{"formula": "GaS (gallium(II) sulfide)", "sg": "R-3m, #166", "case": "+1.2% uniaxial deformation along [11-20]", "xc": "r2SCAN+D3(BJ)", "direction-averaged hole mass mh (harmonic mean) [m₀]": 0.455, "total energy per atom referenced to zero strain [meV atom⁻¹]": 0.960, "σ_uniaxial (tensile > 0) [GPa]": 1.271}
{"formula": "Pd4Te3SeBr8", "sg": "Cm, #8", "xc": "r2SCAN+D3(BJ)", "direction-averaged hole mass mh (harmonic mean) [m₀]": 0.821}
{"formula": "C14H8S6", "sg": "P2_1/c, #14", "xc": "r2SCAN+D4", "direction-averaged hole mass mh (harmonic mean) [m₀]": 2.177}
{"formula": "RbMg4Sb3", "sg": "P4/mmm, #123", "case": "under uniaxial strain of +1% in the [001] direction, other dimensions fixed", "xc": "DFT-PBEsol", "direction-averaged hole mass mh (harmonic mean) [m₀]": 0.534, "total energy per atom referenced to zero strain [meV atom⁻¹]": 0.306, "σ_uniaxial (tensile > 0) [GPa]": 0.320}
{"formula": "PbAs2S4", "sg": "R-3m", "xc": "rVV10", "direction-averaged hole mass mh (harmonic mean) [m₀]": 0.539}
{"formula": "GaBiTe", "sg": "Pnma, #62", "xc": "DFT-PBEsol", "direction-averaged hole mass mh (harmonic mean) [m₀]": 0.320}
{"formula": "C22H18B2", "sg": "P2_1/c, #14", "case": "under an applied pressure of 4 GPa", "xc": "non-SCC DFTB+LJ (tight binding)", "remark": "doubtful", "direction-averaged hole mass mh (harmonic mean) [m₀]": 8.178}
{"formula": "C5H8F4N2O", "sg": "C2/c, #15", "case": "under biaxial strain of -0.75% in the (001) plane", "xc": "HSE06+D3(BJ)", "remark": "doubtful", "direction-averaged hole mass mh (harmonic mean) [m₀]": 8.755}